DFT results

| compound | case | method | remark | initial-state Zn 1s core-level binding energy shift relative to the Zn average in the defect-free film [eV] | initial-state chemical shift of the Zn 1s XPS binding energy from the same atom's defect-free value [eV] |
|---|---|---|---|---|---|
| InGaZnO₄ with an amorphous structure | Zn atom (neighbours O at 2.00, 2.12, 2.14 and 2.15 Å; H at 1.72 Å; nearest metal In at 3.07 Å; 1.72 Å from the defect) at an O vacancy holding two H (charge +2; as one H on metal and a hydroxyl; the missing O was bonded to 2 Ga and 1 Zn; nearest metals Ga at 2.0 Å, Zn at 2.1 Å, Ga at 2.5 Å, Ga at 3.1 Å and In at 3.4 Å) | r2SCAN | not checked against measurements; a learned potential made the glass; without the cell's charged background, about 0.2 eV higher per unit of positive charge; with the core hole its sign may differ | 0.30 | 0.72 |